rev-vdW-DF2 predicts that the reaction CO* → C* + O* on Si-terminated TaSi2(10-12) precovered with 5.9 O per nm² (1.53 nm² cell) (remark: not checked against measurements; the surface itself rearranges) has an energy change of the surface reaction, each species adsorbed on its own of -1.54 eV.
HSE06 on r2SCAN+rVV10 geometries predicts that polar orthorhombic (Pca21) HfO₂ with Y on 12.5% of the cation sites and W on 6.25% of the cation sites (stress-free, one quasi-random Hf26Y4W2O64 cell, lowest unconstrained path found for polarization reversal in 32 formula units) (remark: the saddle is unconfirmed) has a calculated band gap Eg (at the transition state) of 4.03 eV.
r²SCAN gives Cd1 Te1 (#216) (in compression along [110], other stresses relaxed) (remark: past the first instability in r2SCAN) a length of the most stretched Cd–Te bond at 12% compressive strain of 2.807 Å, a length of the most stretched Cd–Te bond at 14% compressive strain of 2.807 Å, a length of the most stretched Cd–Te bond at 16% compressive strain of 2.807 Å, a length of the most stretched Cd–Te bond at 18% compressive strain of 2.813 Å, a length of the most stretched Cd–Te bond at 20% compressive strain of 2.816 Å and a length of the most stretched Cd–Te bond at 22% compressive strain of 2.828 Å.
r2SCAN+rVV10 gives polar orthorhombic ZrO₂ (space group Pca2_1) with 6.25% of the cations replaced by Sc and 3.12% of the anions replaced by Cl (stress-free, one quasi-random Zr30Sc2O62Cl2 cell, single domain, axis 1 the long one and 3 along the polarization as counted from fluorite) (remark: not checked against measurements) an e33 of -1.84 C/m², an e31 of -1.83 C/m², an e32 of -1.98 C/m², an e15 of -0.31 C/m² and an e24 of 0.64 C/m².
binary-encounter-Bethe (BEB) theory on G0W0 levels//ωB97X-D3(BJ) predicts that gaseous VCl4 (name: vanadium tetrachloride) (remark: not checked against measurements) has a maximum total electron ionization cross section σ_max of 16.6 Å² and an electron ionization (EI) cross-section peak energy of 72 eV.
r²SCAN predicts that the beryllium-phosphorus pair (Be_In–P_In) in ZB InP (charge -1, Cs symmetry, atom: the defect's Be, with 4 P as neighbours) (remark: further local modes may be missing; the cell may be too small) has a largest principal self-force constant with all other atoms frozen of 6.33 eV/Å², a middle eigenvalue of the on-site force-constant matrix with all other atoms held fixed of 5.98 eV/Å² and a minimum principal value of the onsite force-constant tensor Φii (all other atoms clamped) of 5.90 eV/Å².
HSE06 gives an O vacancy with added 2 H near the interface of amorphous HfO2 on amorphous SiO2 (model 2) (0.3 Å into the amorphous HfO2 from interface 1) (remark: one site in one model; a metastable level; the passivant doesn't stay bonded at the defect; includes a wider rearrangement of the stack; an unsure charge correction; its depth differs with its charge; this method missed its lab check) a (+3/+2) charge transition level above the a-HfO₂ VBM of 1.12 eV.
r2SCAN+rVV10 predicts that the etch step F2(g) → F (on a further Si) + F (on the site's neighbour Si and the site's own Si), with the surface's Si-Si (the named bond) parted (the first reaction of F2 near the Si-Si back bond of (*Si)2(*SiF)SiF; biaxially strained by -2%) on dimerized Si(100)-(2×1) with one terminal Si-F bond per dimer atom (1.14 nm² cell) (remark: this method missed its lab check on barriers; another bond may react more easily) has a reaction barrier measured from the adsorbed initial state of 0.00 eV, a transition state energy ETS referenced to the free reactants of -0.22 eV, an Ea,rev of 5.55 eV and an overall activation barrier ΔE‡ (largest uphill difference between any state and a subsequent one) of 0.00 eV.
r2SCAN+rVV10 predicts that H-terminated 4H-SiC(000-1) (one H per top C atom) after adsorption of 4.1 H per nm² (0.98 nm² cell) (remark: a rebuilt layer, which a real surface needn't reach; on the hexagonally stacked one of this polytype's two terraces; this method missed its lab check on level shifts) has a shift of the vacuum level from the unmodified surface, relative to the potential deep in the slab of 0.46 eV.
PBEsol on r2SCAN+rVV10 geometries gives an unsupported 8-cation-layer (011) slab cleaved from ferroelectric o-Hf₀.₅Zr₀.₅O₂ (Pca21) (polar axis c, Hf and Zr in alternate planes, with 3 × (O replaced by 2 F) on each face per 37 Å² cell) (remark: not checked against measurements; includes the effect of the field from its faces' net charge; the bare film is only metastable) a ΔE per O → 2 F exchange vs. the bare slab (HF in, H₂O out, negative if favorable) of -1.840 eV.
RPBE//rev-vdW-DF2 gives the reaction Ru(C2H5)(Cp)* → Ru(C2H5)* + (Cp)* on Ru(10-11) (remark: an adsorbate's ring lies on the surface, and has nearly left its metal; the barrier may be too low, as DFT didn't follow the whole path) an Ea from the adsorbed reactant of 0.01 eV.
r2SCAN+rVV10 predicts that an MFM capacitor of tetragonal (P4mm) KNbO₃ (001) with its Ru-terminated RuAl(001) top and bottom electrodes shorted (16 cation planes thick, ending in NbO2 below and KO above, CsCl-type RuAl strained to fit the film, abrupt single-domain model, polarized away from the top interface, planes counted from the interface that the polarization points away from) (remark: not checked against measurements; the electrode is strained by up to 5.8%) has an out-of-plane polar cation–anion displacement δz in cation plane 7 of 0.08 Å, an out-of-plane polar cation–anion displacement δz in cation plane 8 of 0.13 Å, an out-of-plane polar cation–anion displacement δz in cation plane 9 of 0.08 Å, an out-of-plane polar cation–anion displacement δz in cation plane 10 of 0.13 Å, an out-of-plane polar cation–anion displacement δz in cation plane 11 of 0.08 Å and an out-of-plane polar cation–anion displacement δz in cation plane 12 of 0.13 Å.